Calculated properties

CaCu₃Pd₂ in P6/mmm, no. 191, (112̄1) surface plane
functional: DFT-r2SCAN
r2SCAN molecular adsorption energy of CH₄: -0.21 eV

HfNi2Rh in P4/mmm
functional: DFT-r2SCAN
largest atomic magnetic moment: 0.37 Bohr magnetons
μ_0M_s: 0.15 T
unsigned degree of spin polarisation at EF: 67 %
lowest energy among non-FM spin configurations, referenced to FM: 17 meV per magnetic atom